First-principles data

formula & symmetry & functional & result \\
\hline
PdRh2V & No. 123 & DFT-PBEsol & c33 397.9 GPa; c44 170.4 GPa; intraband plasma frequency ωp (isotropic average) 4.792 eV; Drude plasma frequency for light polarized in the basal plane 4.898 eV; c-axis Drude plasma frequency 4.573 eV; ⟨ρλ⟩ (orientational average) 8.445 10⁻¹⁶ Ω m² \\
Zn3AsBrCl2 & Pm & DFT-r2SCAN & ΔHf -0.9 eV atom⁻¹ \\